BaN2Sr4Te2 (C2/m, No. 12) by r²SCAN → ⟨d⟩ from the Te site to its 7 NNs 3.490 Å